crystal; symmetry; method; bulk modulus [GPa]
Zn2AgMgLa4; R-3m, No. 166; r2SCAN; 46